When an O atom (in a molecule with no bond to the surface; bonded to C and Si; accepting 2 H bonds from O) of intact adsorbed SiMe3(OMe) on OH- and H-passivated Si(100)-2×1 (one of each per dimer, OH lining one side of the row and H the other) (adsorbate coverage of 0.85 per nm²) is calculated with r2SCAN ΔSCF on r2SCAN+rVV10 geometries (remark: its lab check passed, but had no case like this; the surface is metastable, as it has a lower form), the BE(O 1s) relative to E_vac of the surface prior to adsorption (single-line experimental calibration) is 537.70 eV.
We ran PBEsol ΔSCF on r2SCAN+rVV10 geometries on an O atom (in C4H10AlO; bonded to C and Al, and to Zn of the surface) of the adsorbed product of the step AlMe2(OiPr) → AlMe(OiPr)* + Me* on bare (10-10) facet of hexagonal wurtzite ZnO (adsorbate coverage of 0.75 per nm²) (remark: its lab check passed, but had no case like this; the product may have lower forms) and found that its BE(O 1s) relative to E_vac of the surface prior to adsorption (single-line experimental calibration) is 536.95 eV and its ΔEB(O 1s) relative to the substrate line is 1.34 eV.
We ran r2SCAN ΔSCF on r2SCAN+rVV10 geometries on a surface O atom (bonded to 2 Hf, and to Si of the adsorbate; 0.1 Å below the adsorbate-free surface's top heavy atom; one of 2 alike) beside reacted trisilylamine (split into H8NSi3 (on Hf and O) and H (on Hf)) on clean m-HfO2(001) (adsorbate coverage of 0.95 per nm²) (remark: its lab check passed, but had no case like this; the surface is metastable, as it has a lower form; other products may be lower) and found that its BE(O 1s) relative to E_vac of the surface prior to adsorption (single-line experimental calibration) is 536.56 eV, its ΔEB(O 1s) relative to the substrate line is 0.51 eV, its O 1s BE shift from the substrate line (initial-state part only) is 0.15 eV and its ΔBE_final(O 1s) vs. substrate peak is 0.36 eV.
We ran HSE06 ΔSCF on r2SCAN+rVV10 geometries on a surface O atom (bonded to H and Si, and to Zn of the adsorbate; donating an H bond to O; level with the adsorbate-free surface's top heavy atom) beside the adsorbed product of the step O-ZnMe* + O3 → O-Zn(OOOMe)* (earlier: ZnMe2 binds at O-H and loses Me as CH4) on OH-terminated α-cristobalite SiO2(101) bearing 4.9 single Si–OH groups per square nanometer (adsorbate coverage of 0.61 per nm²) (remark: its lab check passed, but had no case like this; the product may have lower forms) and found that its BE(O 1s) relative to E_vac of the surface prior to adsorption (single-line experimental calibration) is 539.42 eV and its ΔEB(O 1s) relative to the substrate line is 1.47 eV.
When an O atom (in C2H6InO3; bonded to C and O) of the adsorbed product of the step O-InMe2* + O3 → O-InMe(CH2-OOOH)* (earlier: InMe3 binds at O-H and loses Me as CH4) on hydroxylated (111) surface of bixbyite-type In2O3 with a bridging OH coverage of 3.4 nm⁻² (adsorbate coverage of 0.56 per nm²) is calculated with HSE06 ΔSCF on r2SCAN+rVV10 geometries (remark: its lab check passed, but had no case like this; the product may have lower forms; less sure, as electrons probably drifted into a level that the hole pulls down), the BE(O 1s) relative to E_vac of the surface prior to adsorption (single-line experimental calibration) is 538.11 eV and the ΔEB(O 1s) relative to the substrate line is 4.29 eV.
When an O atom (in C4H11O3Ti; bonded to C and Ti) of the adsorbed product of the step O-Ti(OEt)3* + H2O → O-Ti(OH)(OEt)2* + EtOH (earlier: Ti(OEt)4 monomer binds at O-H and loses OEt as EtOH) on (001)-oriented anatase TiO2 after surface hydroxylation (4.7 × 10¹⁴ terminal OH groups/cm²) (adsorbate coverage of 0.78 per nm²) is calculated with PBEsol ΔSCF on r2SCAN+rVV10 geometries (remark: its lab check passed, but had no case like this; the real surface's full reconstruction is left out; the product may have lower forms), the BE(O 1s) relative to E_vac of the surface prior to adsorption (single-line experimental calibration) is 536.57 eV and the ΔEB(O 1s) relative to the substrate line is 0.89 eV.
When a surface O atom (bonded to 3 La, and to Al of the adsorbate; 0.3 Å below the adsorbate-free surface's top heavy atom) beside the adsorbed product of the step O-H* + AlMe3 → O-AlMe2* + CH4 on hydroxylated hexagonal La2O3(0001) (10.0 OH/nm²) (adsorbate coverage of 0.83 per nm²) is calculated with r2SCAN ΔSCF on r2SCAN+rVV10 geometries (remark: its lab check passed, but had no case like this; one of several forms of this termination; the surface is metastable, as it has a lower form; the product may have lower forms; a little less sure, as it converged slowly), the BE(O 1s) relative to E_vac of the surface prior to adsorption (single-line experimental calibration) is 532.57 eV.
When an O atom (in C4H10AlO4; bonded to O and C) of the adsorbed product of the step O-AlMe(OiPr)* + O3 → O-AlMe(OCMe2-OOOH)* (earlier: AlMe2(OiPr) monomer binds at O-H and loses Me as CH4) on hydroxylated α-Al2O3(0001) surface with 15.3 bridging OH groups per nm² (adsorbate coverage of 0.73 per nm²) is calculated with r2SCAN ΔSCF on r2SCAN+rVV10 geometries (remark: its lab check passed, but had no case like this; the product may have lower forms; less sure, as electrons probably drifted into a level that the hole pulls down), the BE(O 1s) relative to E_vac of the surface prior to adsorption (single-line experimental calibration) is 537.47 eV, the ΔEB(O 1s) relative to the substrate line is 3.23 eV and the ΔBE_final(O 1s) vs. substrate peak is 0.23 eV.
We ran RPBE ΔSCF on r2SCAN+rVV10 geometries on an O atom (in CH2O; bonded to H and C; donating an H bond to O) of reacted HCOOH (split into CH2O (on W) and O (on W)) on W(110), with half a layer of O in threefold hollows (2×1) (coverage 0.88 per nm²) (remark: its lab check passed, but had no case like this; other products may be lower) and found that its BE(O 1s) relative to the Fermi edge with single-line experimental calibration is 532.18 eV.
When an O atom (in C4H10AlO; bonded to C and Al) of the adsorbed product of the step Si-H* + AlMe2(OiPr) → Si-AlMe(OiPr)* + CH4 on H:Si0.5Ge0.5(100)-(2×1) with both atoms of every dimer singly H-terminated (adsorbate coverage of 0.82 per nm²) is calculated with PBEsol ΔSCF on r2SCAN+rVV10 geometries (remark: its lab check passed, but had no case like this; one random arrangement of the alloy; the product may have lower forms), the BE(O 1s) relative to E_vac of the surface prior to adsorption (single-line experimental calibration) is 535.84 eV.
When an O atom (bonded to 3 Al at 1.79 to 1.97 Å; 2.6 Å from the defect's centre; 3.8 Å into the amorphous Al2O3 from the electrode's outer plane) at F on O's site (2.1 Å into the amorphous Al2O3 from the electrode's outer plane) in a stack of TaN(001)/a-Al2O3/TaN(001) MIM structure with 4.8 added oxygen atoms per nm² is calculated with PBEsol ΔSCF on r2SCAN geometries (remark: atoms' shifts narrowly missed their lab check; one small model of the interface; the stack has a lower, rebuilt form; the oxide's binding energies are probably too high), the O 1s CEBE (zero at EF, scale calibrated to one measured line) is 532.04 eV.
We ran HSE06 ΔSCF on r2SCAN+rVV10 geometries on a surface O atom (bonded to 2 Zr, and to Hf of the adsorbate; 0.4 Å below the adsorbate-free surface's top heavy atom) beside the adsorbed product of the step O-H* + O-Hf(NMe2)3* → (O)2Hf(NMe2)2* + HNMe2 (earlier: Hf(NMe2)4 binds at O-H and loses NMe2 as HNMe2) on hydroxylated m-ZrO2(-111) at a bridging OH coverage of 4.5 nm⁻² (adsorbate coverage of 0.75 per nm²) (remark: its lab check passed, but had no case like this; the product may have lower forms) and found that its BE(O 1s) relative to E_vac of the surface prior to adsorption (single-line experimental calibration) is 534.22 eV and its ΔEB(O 1s) relative to the substrate line is -0.41 eV.